Computed values

Compound  Space group  Case  Method  Remark  Result
amorphous In-Ga-Zn oxide (In:Ga:Zn = 1:3:6)  -  Ga atom (neighbours O at 1.89, 1.90, 1.94 and 2.08 Å; H at 1.64 Å; nearest metal Zn at 2.76 Å; 1.64 Å from the defect) at interstitial H (charge -1; as H on metal; nearest metals Ga at 1.6 Å, Zn at 1.9 Å, Ga at 2.5 Å, Zn at 3.2 Å and Zn at 3.5 Å)  LAK ΔSCF on r2SCAN geometries  not checked against measurements; a learned potential made the glass; usually not the lowest form at this charge; without the cell's charged background, about 0.2 eV higher per unit of positive charge  gallium 2p core-level binding energy minus its mean value in the film without defects -0.47 eV
clean Mo(110)  -  surface Mo atom (bonded to 10 Mo, and to Ta of the adsorbate; 0.1 Å above the adsorbate-free surface's top heavy atom) beside reacted Ta(NMe2)5 (split into C8H24N4Ta (on Mo) and C2H6N (on Mo)), coverage 0.89 × 10¹⁴ cm⁻²  RPBE ΔSCF on r2SCAN+rVV10 geometries  its lab check passed, but had no case like this; other products may be lower  molybdenum 3d5/2 electron binding energy below the Fermi level after calibration against a single experimental peak 227.61 eV; Mo 3d5/2 chemical shift referenced to the substrate's own Mo 3d5/2 line -0.29 eV
gaseous Se(CF3)2⁺  -  doublet, cation of: bis(trifluoromethyl)selenium  ωB97X-D3(BJ)  -  distance from central Se to ligand C 2.059 angstrom; C–Se–C angle 97 degrees
the reaction CCHCCHCO* → CHCCHC* + CO* on Co(0001)  -  -  harmonic transition-state theory on optB88-vdW//rev-vdW-DF2  the same calculation in rev-vdW-DF2 missed its lab check on barriers  log10 of the forward rate constant in s⁻¹ at 200 °C 7.6; log10 of the forward rate constant in s⁻¹ at 300 °C 8.7; log10 of the forward rate constant in s⁻¹ at 400 °C 9.4; common logarithm of the rate constant of the back reaction in s⁻¹ per site, at 300 °C and unit coverages 1.8
cubic RuAl  Pm3̄m  cobalt diffusing by the vacancy mechanism, replacing ruthenium, with a ruthenium-site vacancy as its partner  optB86b-vdW on r2SCAN geometries  not checked against measurements; an upper bound; activation energies built on it missed their lab check  Em (3D) 2.16 eV; maximum saddle-point energy of the dopant-moving jumps, with the lowest dopant–vacancy pair as zero 2.16 eV
TiI₄* + AlI₃* → AlI₄* + TiI₃* on Al₃Ti(110) (Al termination)  -  -  RPBE//rev-vdW-DF2  the program warned about an electronic state; close to its periodic image, so may depend on the cell's size; only an estimate, as no saddle converged; further bonds break past the saddle  activation barrier from reactants adsorbed at infinite separation 1.69 eV
Cu₂O(100) with 5.6 bridging OH/nm² (model of native copper oxide)  -  H2O adsorbed on a full inhibitor layer of bis(dimethylamino)dimethylsilane (bound by SiMe2(NMe2)2 + H* → SiC4H12N* + C2H7N; 1.4 per nm²), 1.43 nm² surface unit cell  transition-state theory on r2SCAN+rVV10  this method missed its lab check on layers' densities and losses  activation energy of non-dissociative desorption at 250 °C (Arrhenius) 0.58 eV; log10 of the prefactor of molecular desorption in s⁻¹ at 250 °C 16.1; log10 k_des (k_des in s⁻¹) for desorption of the intact molecule at 150 °C 9.1; log10 k_des (k_des in s⁻¹) for desorption of the intact molecule at 250 °C 10.5; log10 k_des (k_des in s⁻¹) for desorption of the intact molecule at 350 °C 11.3; log10 k_des (k_des in s⁻¹) for desorption of the intact molecule at 450 °C 12.0
dissociative attachment of a free electron to SiOI (gas phase, products SiO⁻ and I)  -  -  CCSD(T)//ωB97X-D3(BJ)  not checked against measurements  thermodynamic threshold (T = 0 K) 0.35 eV
second transition state in the aqueous cleavage of the Sn-O bond of Sn(OH)3-OSn(OH)2CH3 (a cluster model of a tin-oxo resist) by HF with H3O⁺  -  3 further explicit waters, etchant at 1 mol/L, its parts already together, a path on which the metal first binds the new group; at this point: 2 H transfers  ωB97M-V/SMD//B3LYP-D4  -  Wiberg bond index of the Sn–O bond to the leaving group 0.51; IAO net charge q(Sn) of the central atom 1.98 e; IAO partial charge of the leaving oxygen atom -0.97 e
the gas-phase reaction InCl2(StBu) → InCl2(SH) + Me2C=CH2  -  -  transition-state theory on ωB97M(2)//PBE0-D3(BJ)  not checked against measurements  common logarithm of the unimolecular rate coefficient in the high-pressure limit (s⁻¹), 200 °C -8.8; common logarithm of the unimolecular rate coefficient in the high-pressure limit (s⁻¹), 300 °C -4.7; common logarithm of the unimolecular rate coefficient in the high-pressure limit (s⁻¹), 400 °C -1.8
Ta2N  P-31m  H migration by the interstitial mechanism, at the highest saddle for diffusion in three dimensions, H next to 4 Ta and 3 N  r²SCAN  -  shortest H-Ta interatomic distance 1.80 angstrom; shortest H-N interatomic distance 2.11 angstrom; H offset from the nearest ideal Ta position 1.74 angstrom; hydrogen hopping distance 2.71 angstrom
amorphous In-Ga oxide (In:Ga = 1:2)  -  O atom (of a hydroxyl; neighbours Ga at 1.87 Å (which has 5 O), In at 2.18 Å (6 O); H at 0.984 Å; 0.98 Å from the defect) at interstitial H (charge +1; as a hydroxyl; nearest metals Ga at 2.5 Å, Ga at 2.6 Å, In at 2.7 Å, Ga at 2.7 Å and In at 2.9 Å)  r²SCAN  not checked against measurements; a learned potential made the glass; includes a lasting rearrangement of the glass; without the cell's charged background, about 0.2 eV higher per unit of positive charge; with the core hole its sign may differ  initial-state ΔBE(O 1s) vs. the O mean in the defect-free film 0.38 eV; initial-state chemical shift of the O 1s XPS binding energy from the same atom's defect-free value 0.22 eV
4H-SiC (P63mc) doped with tellurium to 1.0×10²¹ cm⁻³ (2.08% of the carbon sites)  -  periodic array of neutral dopants, site beside 4 Si (hexagonal), at the undoped r2SCAN lattice, site symmetry m, no spin-orbit coupling  LAK on r2SCAN geometries  not checked against measurements; another form is close in energy, and other methods may prefer it  computed center of gravity of the in-gap impurity band relative to the valence-band maximum 2.02 eV; computed lower edge of the in-gap impurity band relative to the VBM 1.64 eV; computed high-energy edge of the impurity band in the forbidden gap, measured from the top of the valence band 2.14 eV; in-gap impurity band (IB) occupancy 100 %; degree of localisation on Te of the impurity band in the gap 6 %; weight of the in-gap impurity band on the neighbors of Te 24 %
wurtzite GaN  P63mc  P migration by the interstitial mechanism, path: the lowest for long-range travel within one plane, charge +3  GGA-PBEsol  not checked against measurements  lowest principal component of the activation elastic dipole tensor, transition state minus the orientation average of the ground state (positive if the crystal expands) -15.1 eV; intermediate principal value of the saddle-point elastic dipole tensor relative to the orientation-averaged ground state (positive = expansive) 4.7 eV; maximum eigenvalue of the elastic dipole difference P_saddle − ⟨Pgs⟩, with ⟨ ⟩ the average over orientations (positive = expansive) 17.7 eV
cubic Si  Fd3̄m  magnesium replacing silicon at the Shockley partial of 90° character, Burgers vector 1/6⟨112⟩, line along ⟨110⟩, glide plane (111), core structure: glide set, with the double-period reconstruction, one defect per 15.4 Å of line  r²SCAN  this method missed its lab check  binding energy to the dislocation (positive = attractive) at a Fermi level 0.07 eV above the VBM 1.20 eV; binding energy to the dislocation (positive = attractive) at a Fermi level 0.59 eV above the VBM 1.01 eV
Ag  Fm-3m  free-standing 0.48 nm diameter [110] nanowire, 3 atoms per repeat  PBEsol + non-self-consistent spin-orbit coupling on rescaled r2SCAN geometries  -  density of states at the Fermi level 0.542 states/(eV atom)
amorphous phase of Al₂O₃  -  reaction Al-O + H2O → Al-OH + H-O of one molecule with one Al-O bond, local geometry of one bond selected for a low transition state: length 1.72 Å, Al–O–Al angles involving it 127° and 148°, 4 O nearest neighbours at the attacked Al, 3 Al at the leaving O  transition-state theory on r2SCAN+rVV10  not checked against measurements; a learned potential made the glass; other bonds change too; the search is unsure in glasses with a metal; includes the molecule's move from another atom, where it may react more easily; the attacked bond doesn't fully break; a higher saddle may lie on the way; no tunnelling or back reaction  log10 of the rate constant in s⁻¹ from the pre-reaction complex at 400 °C 9.6; log10 of the rate constant in s⁻¹ from the pre-reaction complex at 900 °C 11.0
non-crystalline In–Ga–Zn oxide with [In]:[Ga]:[Zn] = 1:2:1  -  Zn atom (bonded to 4 O; 3.11 Å from the defect) at an O vacancy holding one H (charge -1; as H on metal; the missing O was bonded to 3 In and 1 Ga; nearest metals Ga at 2.3 Å, In at 2.3 Å, In at 2.4 Å, In at 2.5 Å and Zn at 3.1 Å)  r²SCAN  not checked against measurements; a learned potential made the glass; it may ionize in a larger cell; metals trap two of the electrons, and in HSE06 such forms are almost never as stable as charge +1; includes a lasting rearrangement of the glass; without the cell's charged background, about 0.2 eV higher per unit of positive charge; with the core hole its sign may differ  initial-state ΔBE(Zn 1s) vs. the Zn mean in the defect-free film 0.10 eV; initial-state chemical shift of the Zn 1s XPS binding energy from the same atom's defect-free value -0.32 eV
surface reaction C₂H₅* → C₂H₄* + H* on the Si-terminated MnP-type RhSi(011) surface (axes b < a < c)  -  -  r2SCAN+rVV10//rev-vdW-DF2  the same calculation in rev-vdW-DF2 missed its lab check  activation energy (Ea) relative to the adsorbed reactant state 1.36 eV
sodium–indium neutral-atom pair in isolation  -  vs. Ecm, classical scattering on the repulsive part of V(r), lowest state found  scalar-relativistic Hartree-Fock  not checked against measurements  cross section for momentum transfer at an energy of 100 eV 3.62 Å²; cross section for momentum transfer at an energy of 300 eV 2.16 Å²; cross section for momentum transfer at an energy of 1000 eV 1.05 Å²; cross section for momentum transfer at an energy of 3000 eV 0.497 Å²
amorphous SiO₂ surface bearing 4.1 OH groups per nm²  -  reaction O-H* + Ru(dmbd)(CO)3 → O-Ru(CO)3(dmbd·H)* (Ru(dmbd)(CO)3 = tricarbonyl(2,3-dimethylbutadiene)ruthenium) at a full inhibitor layer of butylphosphonic acid (bound by BuPO3H2 + OH* → PC4H10O3* + H2O; 3.4 per nm²), 1.45 nm² periodic slab, gas held at 10 Pa  transition-state theory on rev-vdW-DF2//r2SCAN+rVV10  not checked against measurements; from a constrained structure, not a true saddle; one patch of a glass that a learned potential made; the slab has a lower form; with estimated vibrations  log10(k/s⁻¹) from the adsorbed state at 250 °C -38.6
CaF2  Fm-3m  Ni on Ca's site  DD-RSH-CAM  this charge state isn't settled  nearest-neighbor Ni-F distance (charge state 0) 2.11 angstrom; Ni off-site displacement, q = 0 0.00 angstrom; nearest-neighbor Ni-F distance (charge state -1) 2.02 angstrom; Ni off-site displacement, q = -1 1.06 angstrom; nearest-neighbor Ni-F distance (charge state -3) 2.19 angstrom; Ni off-site displacement, q = -3 1.05 angstrom
Si on the Al site at the 180° domain boundary on the (213̄0) plane in wurtzite AlN  -  IDB*, kink density 1 per 2.5 cells, wall displacement via kink migration, charge +1, wall coverage one defect per 123 Å²  HSE06 on r2SCAN+rVV10 geometries  not checked against measurements; uncorrected for its images' field, which can attract the wall  binding energy between defect and domain wall, Eb > 0 for attraction 0.099 eV; abs(E_domain 1 − E_domain 2) of the defect 0.000 eV
the gas-phase dissociation Si(OH)3(OEt) → Si(OH)3 + OEt  -  -  ωB97M-V//ωB97X-D3(BJ)  not checked against measurements; a structure keeps a stray imaginary mode  bond dissociation energy D_0 5.31 eV